Computed values

[RPBE on rescaled rev-vdW-DF2 geometries] subsurface O interstitial in Ru(101̄1), O coverage 10.6 atoms/nm² (7 per cell), most weakly bound atom at its most stable site 2.15–4.3 Å below the surface, the rest staying adsorbed (remark: the same calculation in rev-vdW-DF2 missed its lab check on pure metals): energy relative to the O adatom = 2.75 eV